Formula  Symmetry  Case  Functional  Theoretical band gap [eV]  experiment
ScInAl2N4  P2/m  at 6 GPa  DD-r2SCANH  3.21  -
HfTa2Ru3  P4/mmm, no. 123  -  MS2  0.00  -
BaCdOSe  P63mc  -  HSE06  2.62  -
dizirconium carbide  P-31m, no. 162  -  rSCAN  0.00  -
β-vanadium pentoxide  -  -  DD-r2SCANH  3.16  V2O5 (Pmmn): band gap = 2.1 eV
LiAl2NbO6  R3, no. 146  -  r2SCAN  4.01  -
CuAu5As2  I4/mmm  -  HSE06  1.37  -
In7P3As4  R3m, no. 160  -  HISS  0.97  -
Rb2PdF5  P4/mmm, no. 123  at 5 GPa  HSE12s  0.00  -
LaCo2Ge2  I4/mmm, no. 139  -  LDA (VWN)  0.00  -
MgPdNiIn  F-43m, no. 216  -  HSEsol  0.00  -
Nb2MoIn9  Fmmm, no. 69  -  WC  0.00  -